{"formula": "RuAl (CsCl prototype) with Al replaced by Zn at the Σ5 [001](310) STGB", "case": "GB solute coverage = 1.18 atoms nm⁻²", "xc": "PBEsol + Landauer transport", "remark": "the same calculation in r2SCAN missed its lab check on pure metals' clean boundaries; may not be converged", "change in specific resistance relative to the clean grain boundary [fΩ m²]": 0.030, "RA [fΩ m²]": 2.28, "average reflection probability R [%]": 74.9, "Landauer conductance per unit cross-sectional area [×10¹⁵ S/m²]": 0.3290}
{"formula": "Al at the Σ11 (113)[1-10] symmetric tilt grain boundary in fcc Rh", "case": "substituting for Rh, 8.35 solute atoms per nm²", "xc": "LAK + Landauer transport", "remark": "the same calculation in r2SCAN missed its lab check on pure metals' clean boundaries; may not be converged", "change in specific resistance relative to the clean grain boundary [fΩ m²]": 0.423, "RA [fΩ m²]": 0.609, "average reflection probability R [%]": 59.2, "Landauer conductance per unit cross-sectional area [×10¹⁵ S/m²]": 0.9715}
{"formula": "C solutes at the symmetric Σ11 (113)[11̄0] tilt boundary in fcc Ir", "case": "solute in interstitial positions, 2.72 per nm² of boundary area", "xc": "LAK + Landauer transport", "remark": "the same calculation in r2SCAN missed its lab check on pure metals' clean boundaries", "change in specific resistance relative to the clean grain boundary [fΩ m²]": 0.062, "RA [fΩ m²]": 0.363, "average reflection probability R [%]": 42.1, "Landauer conductance per unit cross-sectional area [×10¹⁵ S/m²]": 1.160}
{"formula": "manganese at a Σ19 [11̄0](116) symmetrical tilt grain boundary in body-centered cubic molybdenum", "case": "occupying Mo lattice sites, 1.63 solutes per nm²", "xc": "r²SCAN + Landauer transport", "remark": "this method missed its lab check on pure metals' clean boundaries; what a magnetic solute adds depends strongly on the functional; the functionals differ on the solute's moment; may not be converged", "change in specific resistance relative to the clean grain boundary [fΩ m²]": -0.031, "RA [fΩ m²]": 0.820, "average reflection probability R [%]": 50.3, "Landauer conductance per unit cross-sectional area [×10¹⁵ S/m²]": 0.6136}
{"formula": "fcc Cu Σ5 (210)[001] symmetric tilt grain boundary with Ag segregant", "case": "occupying Cu lattice sites, 1.17 solutes per nm²", "xc": "r²SCAN + Landauer transport", "remark": "this method missed its lab check on pure metals' clean boundaries", "change in specific resistance relative to the clean grain boundary [fΩ m²]": 0.014, "RA [fΩ m²]": 0.156, "average reflection probability R [%]": 15.3, "Landauer conductance per unit cross-sectional area [×10¹⁵ S/m²]": 0.9797}
{"formula": "interstitial C at the asymmetric 70° grain boundary (10 -6 -4 1)/(8 -6 -2 -9) in hcp Ru", "case": "site ranked 2 of 94 from the most stable by a learned potential, 0.99 solute atoms per nm²", "xc": "r²SCAN + Landauer transport", "remark": "this method missed its lab check on pure metals' clean boundaries", "change in specific resistance relative to the clean grain boundary [fΩ m²]": -0.037, "RA [fΩ m²]": 0.722, "mean probability of electron backscattering into the (10 6̄ 4̄ 1) grain for incidence from that grain [%]": 50.3, "mean probability of electron backscattering into the (8 6̄ 2̄ 9̄) grain for incidence from that grain [%]": 56.3, "Landauer conductance per unit cross-sectional area [×10¹⁵ S/m²]": 0.7374}
{"formula": "NiAl (CsCl prototype) with Al replaced by Ta at the Σ5 [001](310) STGB", "case": "GB solute coverage = 1.29 atoms nm⁻²", "xc": "PBEsol + Landauer transport", "remark": "the same calculation in r2SCAN missed its lab check on pure metals' clean boundaries; may not be converged", "change in specific resistance relative to the clean grain boundary [fΩ m²]": 0.234, "RA [fΩ m²]": 0.790, "average reflection probability R [%]": 44.3, "Landauer conductance per unit cross-sectional area [×10¹⁵ S/m²]": 0.5605}
{"formula": "O interstitial at the (2 3̄ 5)/(1̄ 0 1̄) asymmetric GB (104°) of NiSi (MnP structure)", "case": "site no. 2 of 156 in order of increasing energy from a machine-learning potential, 0.79 solutes per nm²", "xc": "LAK + Landauer transport", "remark": "the same calculation in r2SCAN missed its lab check on pure metals' clean boundaries; may depend on the cell's size; may not be converged", "change in specific resistance relative to the clean grain boundary [fΩ m²]": 0.21, "RA [fΩ m²]": 2.22, "mean probability of electron backscattering into the (2 3̄ 5) grain for incidence from that grain [%]": 55.4, "mean probability of electron backscattering into the (1̄ 0 1̄) grain for incidence from that grain [%]": 58.5, "Landauer conductance per unit cross-sectional area [×10¹⁵ S/m²]": 0.2562}
{"formula": "H at the asymmetric 60° grain boundary (-9 3 4)/(-5 -1 20) in C11b MoSi2", "case": "lowest configuration found in the search, areal density 3.32 solute atoms/nm²", "xc": "PBEsol + Landauer transport", "remark": "the same calculation in r2SCAN missed its lab check on pure metals' clean boundaries; the solute changed the boundary's structure; sensitive to the cell, as the crystal has few channels", "change in specific resistance relative to the clean grain boundary [fΩ m²]": 8.2, "RA [fΩ m²]": 26.7, "mean probability of electron backscattering into the (9̄ 3 4) grain for incidence from that grain [%]": 77.0, "mean probability of electron backscattering into the (5̄ 1̄ 20) grain for incidence from that grain [%]": 81.1, "Landauer conductance per unit cross-sectional area [×10¹⁵ S/m²]": 0.02966}
{"formula": "interstitial F at the (011) twin boundary in C54 TiSi2", "case": "3.53 solute atoms per nm², with a the shortest axis and c the longest", "xc": "r²SCAN + Landauer transport", "remark": "this method missed its lab check on pure metals' clean boundaries", "change in specific resistance relative to the clean grain boundary [fΩ m²]": 1.27, "RA [fΩ m²]": 2.10, "average reflection probability R [%]": 56.2, "Landauer conductance per unit cross-sectional area [×10¹⁵ S/m²]": 0.2681}
{"formula": "interstitial oxygen in the asymmetric Σ17 (1 5̄ 5)/(7̄ 1̄ 1) boundary with 61.9° misorientation in fluorite-structured CoSi₂", "case": "site no. 41 of 77 in order of increasing energy from a machine-learning potential, 0.99 solutes per nm²", "xc": "LAK + Landauer transport", "remark": "the same calculation in r2SCAN missed its lab check on pure metals' clean boundaries; may depend on the cell's size; may not be converged", "change in specific resistance relative to the clean grain boundary [fΩ m²]": 0.38, "RA [fΩ m²]": 3.46, "mean probability of electron backscattering into the (1 5̄ 5) grain for incidence from that grain [%]": 73.4, "mean probability of electron backscattering into the (7̄ 1̄ 1) grain for incidence from that grain [%]": 73.0, "Landauer conductance per unit cross-sectional area [×10¹⁵ S/m²]": 0.2114}
{"formula": "zinc on the Al sublattice at the Σ5 (210)[001] symmetric tilt grain boundary in L1₂-ordered Al₃Sc", "case": "GB solute coverage = 2.68 atoms nm⁻²", "xc": "PBEsol + Landauer transport", "remark": "the same calculation in r2SCAN missed its lab check on pure metals' clean boundaries; may not be converged", "change in specific resistance relative to the clean grain boundary [fΩ m²]": 0.3, "RA [fΩ m²]": 1.78, "average reflection probability R [%]": 50.8, "Landauer conductance per unit cross-sectional area [×10¹⁵ S/m²]": 0.2847}
{"formula": "interstitial O at the asymmetric 31° grain boundary (-5 -3 4)/(-3 2 1) in θ-CuAl2", "case": "site ranked 29 of 88 from the most stable by a learned potential, 0.91 solute atoms per nm²", "xc": "r²SCAN + Landauer transport", "remark": "this method missed its lab check on pure metals' clean boundaries", "change in specific resistance relative to the clean grain boundary [fΩ m²]": 0.042, "RA [fΩ m²]": 1.04, "mean probability of electron backscattering into the (5̄ 3̄ 4) grain for incidence from that grain [%]": 50.4, "mean probability of electron backscattering into the (3̄ 2 1) grain for incidence from that grain [%]": 48.9, "Landauer conductance per unit cross-sectional area [×10¹⁵ S/m²]": 0.4769}